Calculated properties

Sn2ZnNi4Y [R-3m] | r2SCAN meta-GGA | Fermi-level DOS including spin-orbit effects 0.55 per eV per atom
AlPtSr2 [Amm2] | r2SCAN meta-GGA | Fermi-level DOS including spin-orbit effects 0.62 per eV per atom
Sc2AuIn [Fm-3m] | r2SCAN meta-GGA | Fermi-level DOS including spin-orbit effects 0.57 per eV per atom
Mg3FePt12 [P4/mmm] | r2SCAN meta-GGA | Fermi-level DOS including spin-orbit effects 0.82 per eV per atom | cohesive energy per atom with spin-orbit coupling (SOC) 4.99 eV/atom
SnPt6Y [P4/mmm] | r2SCAN meta-GGA | Fermi-level DOS including spin-orbit effects 0.50 per eV per atom
Bi2Ga2In5 [Cmce] | r2SCAN+rVV10 | Fermi-level DOS including spin-orbit effects 0.46 per eV per atom
Au2CuLa2 [C2/m] | r2SCAN meta-GGA | Fermi-level DOS including spin-orbit effects 0.71 per eV per atom
Ga4Au3PtSr2 [P-4m2] | r2SCAN meta-GGA | Fermi-level DOS including spin-orbit effects 0.44 per eV per atom
Ga3AuLa3 [C2/m] | r2SCAN meta-GGA | Fermi-level DOS including spin-orbit effects 0.57 per eV per atom
ThCoI [P-3m1] | r2SCAN+rVV10 | Fermi-level DOS including spin-orbit effects 0.20 per eV per atom
BaAg2SnGe [I4mm] | r2SCAN meta-GGA | Fermi-level DOS including spin-orbit effects 0.35 per eV per atom
In4IrBa [Pmma] | r2SCAN meta-GGA | Fermi-level DOS including spin-orbit effects 0.30 per eV per atom